NbIr₂(101) slab (I4₁/amd, #141), t_film = 7.7 Å / DFT-r2SCAN / work function 4.40 eV